| Compound | Symmetry | System | Method | Result |
|---|---|---|---|---|
| Sn4Cu2La3 | C2/m, no. 12 | +1% biaxial strain in the (100) plane | r2SCAN+SOC | electronic DOS in a window of about ±0.2 eV centered on the Fermi energy 0.424 states/eV per atom |
| Ge2Ga2Te5 | P-3m1 | -0.5% biaxial strain in the (0001) plane | rev-vdW-DF2 | electronic DOS in a window of about ±0.2 eV centered on the Fermi energy 0.380 states/eV per atom; mean biaxial stress (tension positive) -0.374 GPa |
| Ru3As | Pm-3n, no. 223 | - | MS-PBEl | electronic DOS in a window of about ±0.2 eV centered on the Fermi energy 1.635 states/eV per atom |
| Ni4Ir3W | I4/mmm, no. 139 | - | PBEsol | electronic DOS in a window of about ±0.2 eV centered on the Fermi energy 1.009 states/eV per atom |